DFT results

With DFT (r2SCAN), we obtain for MgZn2Se3 [I-4m2] (-1% biaxial strain in the (001) plane) an E(ε) − E(0) of 1.119 meV atom⁻¹ and a ⟨σ∥⟩ (tension positive) of -0.719 GPa.

With r²SCAN+SOC, we obtain for In3Zn3Co3Zr2Hf [Imm2] (+1% biaxial strain in the (001) plane) an E(ε) − E(0) of 1.086 meV atom⁻¹ and a ⟨σ∥⟩ (tension positive) of 1.103 GPa.

With optB88-vdW, we obtain for GaPtZrLi [F-43m] (+4.5% biaxial strain in the (001) plane, other dimensions held) an E(ε) − E(0) of 49.71 meV atom⁻¹ and a ⟨σ∥⟩ (tension positive) of 10.11 GPa.

With DFT (r2SCAN), we obtain for 4H-ZnS [P6_3mc] (+1.6% uniaxial strain along [0001]) an E(ε) − E(0) of 1.849 meV atom⁻¹ and a longitudinal stress in uniaxial tension (+) or compression (−) of 2.084 GPa.

Calculations on AuSiAs [R3m] (-3% uniaxial strain along [11-20]) with r²SCAN+SOC yield an E(ε) − E(0) of 6.978 meV atom⁻¹ and a longitudinal stress in uniaxial tension (+) or compression (−) of -3.390 GPa.

With r²SCAN+D4, we obtain for ZnK4Sb2 [R-3m] (+1% biaxial strain in the (10-10) plane) an E(ε) − E(0) of 0.858 meV atom⁻¹ and a ⟨σ∥⟩ (tension positive) of 0.320 GPa.

Calculations on L10 CuAu (-2% uniaxial strain along [100]) with EAM (force field) yield an E(ε) − E(0) of 2.644 meV atom⁻¹ and a longitudinal stress in uniaxial tension (+) or compression (−) of -3.057 GPa.

Calculations on Sc3AlN4 [C2/m] (-0.75% biaxial strain in the (001) plane) with DFT-PBEsol yield an E(ε) − E(0) of 1.921 meV atom⁻¹ and a ⟨σ∥⟩ (tension positive) of -3.714 GPa.

With GFN1-xTB (tight binding), we obtain for 27R-SiC [R3m] (-1.6% biaxial strain in the (0001) plane) an E(ε) − E(0) of 9.136 meV atom⁻¹ and a ⟨σ∥⟩ (tension positive) of -8.297 GPa.

Calculations on ZrSrO3 [Pnma] (+2% biaxial strain in the (001) plane, other dimensions held) with rigid-ion Morse (force field) yield an E(ε) − E(0) of 12.49 meV atom⁻¹ and a ⟨σ∥⟩ (tension positive) of 6.803 GPa.

With DFT-PBEsol, we obtain for Ga3AlP2Sb2 [R3m] (+1.2% uniaxial strain along [11-20]) an E(ε) − E(0) of 0.846 meV atom⁻¹ and a longitudinal stress in uniaxial tension (+) or compression (−) of 1.010 GPa.

Calculations on Si-III (-0.5% biaxial strain in the (111) plane) with GFN1-xTB (tight binding) yield an E(ε) − E(0) of 0.412 meV atom⁻¹ and a ⟨σ∥⟩ (tension positive) of -0.677 GPa.

With r²SCAN+D3(BJ), we obtain for SnTi2Ca2SiO10 [C2] (+1.5% biaxial strain in the (010) plane) an E(ε) − E(0) of 3.446 meV atom⁻¹ and a ⟨σ∥⟩ (tension positive) of 2.939 GPa.

With PET-OMat-S (machine-learned potential), we obtain for AlB2P3 [P3m1] (+1.5% uniaxial strain along [0001]) an E(ε) − E(0) of 2.536 meV atom⁻¹ and a longitudinal stress in uniaxial tension (+) or compression (−) of 3.748 GPa.

With SevenNet-l3i5 (machine-learned potential), we obtain for thortveitite (Sc2Si2O7) [C2/m] (-2.4% biaxial strain in the (001) plane) an E(ε) − E(0) of 10.00 meV atom⁻¹ and a ⟨σ∥⟩ (tension positive) of -5.737 GPa.

Calculations on bcc Mo (+3% uniaxial strain along [001]) with PET-MAD-S 1.6 (machine-learned potential) yield an E(ε) − E(0) of 10.74 meV atom⁻¹ and a longitudinal stress in uniaxial tension (+) or compression (−) of 7.396 GPa.

Calculations on Cr7Ge [Pm-3] (-0.5% biaxial strain in the (001) plane) with PET-OMat-S (machine-learned potential) yield an E(ε) − E(0) of 0.839 meV atom⁻¹ and a ⟨σ∥⟩ (tension positive) of -2.250 GPa.

With PET-OMat-S (machine-learned potential), we obtain for wurtzite GaN [P63mc] (+3% shear strain between [0001] and [1-100]) an E(ε) − E(0) of 3.342 meV atom⁻¹ and a tangential stress of 2.971 GPa.

With DFT (r2SCAN), we obtain for B1 AgCl (+1.6% uniaxial strain along [111]) an E(ε) − E(0) of 0.282 meV atom⁻¹ and a longitudinal stress in uniaxial tension (+) or compression (−) of 0.270 GPa.

With DFT (r2SCAN), we obtain for RbKSb2S4 [C2] (+1.6% biaxial strain in the (001) plane) an E(ε) − E(0) of 1.487 meV atom⁻¹ and a ⟨σ∥⟩ (tension positive) of 0.455 GPa.

With DFT (r2SCAN), we obtain for rock-salt MgO (-0.8% uniaxial strain along [110]) an E(ε) − E(0) of 0.623 meV atom⁻¹ and a longitudinal stress in uniaxial tension (+) or compression (−) of -2.706 GPa.

With DFT (LDA), we obtain for rock-salt MgSe [Fm-3m] (+3% biaxial strain in the (110) plane) an E(ε) − E(0) of 14.77 meV atom⁻¹ and a ⟨σ∥⟩ (tension positive) of 4.030 GPa.

With DFT (r2SCAN), we obtain for BaAl2O4 [P6322] (+1.5% uniaxial strain along [0001]) an E(ε) − E(0) of 1.946 meV atom⁻¹ and a longitudinal stress in uniaxial tension (+) or compression (−) of 3.009 GPa.

With DFT-PBEsol, we obtain for HgCd2Mg2Te5 [R3m] (-3.6% biaxial strain in the (0001) plane, other dimensions held) an E(ε) − E(0) of 27.25 meV atom⁻¹ and a ⟨σ∥⟩ (tension positive) of -3.844 GPa.